Q: What does PBEsol give for Rb6AuCuO2 in P-6m2 (+3.6% biaxial strain in the (0001) plane)?
A: The lattice constant a is 7.756 Å, the c-axis lattice parameter is 6.849 Å, the density is 3.747 g/cm^3, the mean nearest-neighbour distance is 2.905 Å, the shortest Cu–X distance (X in the first shell) is 3.883 Å and the longest center-to-vertex distance in the Cu coordination polyhedron is 4.793 Å.

Q: What does r²SCAN+rVV10 give for SnReS4 in No. 10 (at 2 GPa)?
A: The lattice constant a is 5.360 Å, the lattice constant b is 3.361 Å, the c-axis lattice parameter is 6.452 Å, the density is 6.197 g/cm^3, the mean nearest-neighbour distance is 2.411 Å and the shortest Sn–X distance (X in the first shell) is 2.581 Å.